{"formula": "monoclinic Zn2CdRbCsO4", "sg": "Cm, no. 8", "xc": "LDA", "remark": "doubtful: it includes the strain energy of another functional's geometry", "energy of mixing from Rb2CdZn2O4 and Cs2CdZn2O4 in the C2/m structure [meV/atom]": 3.966}